Simulation summary

KAlSeS [C2, no. 5] / r2SCAN (remark: doubtful: the cell and its end members may not have kept one structure) / ΔE_mix vs. C2 KAlS2 and C2 KAlSe2 5.476 meV/atom